DFT results

monoclinic Hf₂(PO₄)₂(SeO₄) in Cc, no. 9 was studied in r2SCAN meta-GGA, where its E_form equals -2.53 eV atom⁻¹. hexagonal LaMgPt in P6̄2m, no. 189 was studied in r2SCAN meta-GGA, where its calculated bandgap energy equals 0.00 eV. Within r2SCAN meta-GGA, tetragonal BaIr₂B₂ in I4/mmm, no. 139 is found to have a resistivity × MFP, worst axis of 41.9 ×10⁻¹⁶ Ω m². rhombohedral Ce₃Pm₄SmN₈ in R3̄m, no. 166 was studied in r2SCAN meta-GGA (remark: 4f levels left out), where its calculated bandgap energy equals 0.00 eV. monoclinic Ba₄IrAuBr₂ in P2/m, no. 10 was studied in r2SCAN+rVV10, where its mean atoms-in-molecules (AIM) charge on Ba equals 1.23 e, its mean atoms-in-molecules (AIM) charge on Ir equals -1.87 e, its mean atoms-in-molecules (AIM) charge on Au equals -1.32 e and its mean atoms-in-molecules (AIM) charge on Br equals -0.87 e. CsRbGa2Cl8 in R-3 was studied in r2SCAN+rVV10, where its nearest-neighbour Ga–Cl distance equals 2.18 Å, its nearest-neighbour Rb–Cl distance equals 3.31 Å and its nearest-neighbour Cs–Cl distance equals 3.53 Å. monoclinic NiMn(PO₄)₂ in P2₁/m, no. 11 was studied in r2SCAN+U shifted to the HSE06 gap, where its long-wavelength refractive index equals 2.11, its ε_inf equals 4.44, its refractive index at a wavelength of 589 nm equals 2.55, its optical birefringence (λ → ∞) equals 0.028, its refractive-index anisotropy at 589 nm equals 0.384 and its threshold energy for direct absorption of 1 per micrometer equals 2.09 eV. Within r2SCAN meta-GGA, orthorhombic La₆MgSi₂ in Immm, no. 71 is found to have a volume of 32.1 Å³ per atom.